First-principles data

DFT-PBEsol gives CdSbSe2I (space group C2/m, No. 12) a m_e* of 0.23 m_0.